{"formula": "Ti3Co3Ge2Si", "sg": "P3", "case": "neutral cobalt-on-titanium antisite defect, periodic cell with 27 atoms", "xc": "vdW-DF-cx", "remark": "doubtful: the average over energy may be far from the value at the Fermi level itself, and can even change the other way", "DOS within ~0.4 eV of EF [states/eV per atom]": 0.791}
{"formula": "NbMo3Se8", "sg": "Imm2", "xc": "PBE+D3(BJ)", "remark": "doubtful: the average over energy may be far from the value at the Fermi level itself, and can even change the other way", "DOS within ~0.4 eV of EF [states/eV per atom]": 0.280}
{"formula": "TiMoS2Se2", "sg": "P-6m2", "xc": "optB88-vdW", "DOS within ~0.4 eV of EF [states/eV per atom]": 0.340}
{"formula": "Ir2PtNiSi4", "sg": "Pm", "case": "neutral silicon vacancy (site 3 of 4), periodic cell with 32 atoms", "xc": "DFT (r2SCAN)", "DOS within ~0.4 eV of EF [states/eV per atom]": 0.274}
{"formula": "In3AsSb2", "sg": "P3m1", "case": "neutral arsenic-on-antimony antisite defect (site 1 of 2), periodic cell with 24 atoms", "xc": "DFT-PBEsol", "remark": "doubtful", "DOS within ~0.4 eV of EF [states/eV per atom]": 0.062}
{"formula": "Co4Al3Fe", "sg": "Im-3m", "xc": "DFT-PBEsol", "DOS within ~0.4 eV of EF [states/eV per atom]": 0.510, "DOS spin polarization near EF [%]": 21.67, "largest on-site spin moment [μB]": 2.678}
{"formula": "Co3Al8", "sg": "C2/m", "case": "neutral cobalt vacancy (next to 11 Al and 1 Co), periodic cell with 33 atoms", "xc": "DFT (LDA)", "DOS within ~0.4 eV of EF [states/eV per atom]": 0.449}
{"formula": "NiCo2S4", "sg": "I41/amd", "case": "copper replacing nickel, 1 out of 4", "xc": "revPBE", "DOS within ~0.4 eV of EF [states/eV per atom]": 0.517}
{"formula": "HfZr2TiSi4", "sg": "Pm", "case": "tantalum replacing zirconium (site 1 of 2), Ta doping level: 12.5%", "xc": "DFT (r2SCAN)", "DOS within ~0.4 eV of EF [states/eV per atom]": 0.313}
{"formula": "PtFe", "sg": "C2/m", "case": "neutral platinum vacancy, periodic cell with 32 atoms", "xc": "DFT-PBE", "DOS within ~0.4 eV of EF [states/eV per atom]": 0.978, "DOS spin polarization near EF [%]": -55.47, "net spin magnetisation per cell [μB]": 50.72, "largest on-site spin moment [μB]": 2.979}
{"formula": "cubic Laves phase SrPd2", "xc": "DFT (LDA)", "DOS within ~0.4 eV of EF [states/eV per atom]": 0.470}
{"formula": "TiTa2NbAl12", "sg": "Pmmm", "case": "scandium replacing tantalum, 1 out of 4", "xc": "DFT-PBEsol", "DOS within ~0.4 eV of EF [states/eV per atom]": 0.297}
{"formula": "Ru2CoSn", "sg": "Fm-3m", "case": "neutral cobalt-on-tin antisite defect, periodic cell with 32 atoms", "xc": "DFT-PBEsol", "DOS within ~0.4 eV of EF [states/eV per atom]": 1.433, "DOS spin polarization near EF [%]": -21.74, "largest on-site spin moment [μB]": 1.810}
{"formula": "Zr3WO8", "sg": "P1", "xc": "vdW-DF-cx", "DOS within ~0.4 eV of EF [states/eV per atom]": 0.379}
{"formula": "GaBi", "sg": "P4/nmm", "xc": "DFT-PBE", "DOS within ~0.4 eV of EF [states/eV per atom]": 0.363}
{"formula": "SnGe3", "sg": "Fmm2", "case": "arsenic replacing tin, 1 out of 8", "xc": "DFT-PBEsol", "remark": "doubtful", "DOS within ~0.4 eV of EF [states/eV per atom]": 0.159}